Simulation summary

| Crystal | Symmetry | Theory | Resistivity at 300 K [μΩ cm] |
|---|---|---|---|
| Al8HfSc3 | P3m1, No. 156 | GGA-PBEsol | 27.4 |